Computed values

| formula | symmetry | functional | calculated minimum direct band gap [eV] |
|---|---|---|---|
| actinium iodide | P6_3/m | HSE06 | 3.75 |